Computed values

Mg3Zn4S5Se2 (R3m, rhombohedral) by DFT (r2SCAN) -> hole eff. mass (directional harmonic avg.) 0.716 m₀
molybdenum arsenide (MoAs) (Cmcm, orthorhombic) by r2SCAN+SOC -> density of electronic states g(E) within roughly 0.4 eV on either side of the Fermi level 0.640 states/eV per atom
sodium sulfide (NaS) (Cmce, orthorhombic), strained +1.5% in shear between [100] and [010] by GLLB-SC -> electron band mass 0.83 m₀
Cu2AlBO4 (I-4) by DFT (r2SCAN) -> theoretical density 5.034 g cm⁻³, ⟨d_NN⟩ 1.677 Å, a-axis lattice constant 4.421 Å, length of lattice vector c 7.727 Å, average nearest-neighbor distance at the 4-coordinate Cu site 2.113 Å
LuScCu2O2Se2 (P4mm, tetragonal), 20 GPa by hybrid DFT (HSE06) -> theoretical VBM–CBM gap 2.66 eV
CrZn (P4/nmm), spins parallel by rMS-RPBEl -> maximum spin magnetic moment on a single atom 0.000 μ_B
Pb3CdSeTe3 (Cm, monoclinic) by PET-OMat-S (machine-learned potential) (remark: without LO-TO splitting) -> maximum zone-center phonon frequency (no LO-TO splitting) 122 cm-1
ordered WReS2.5Te1.5 (P3m1, trigonal), -2% biaxial strain parallel to (0001) by r2SCAN+D3(BJ) -> density of electronic states g(E) within roughly 0.4 eV on either side of the Fermi level 0.312 states/eV per atom, E_strained − E_unstrained 11.45 meV atom⁻¹, mean in-plane stress (negative in compression) -4.862 GPa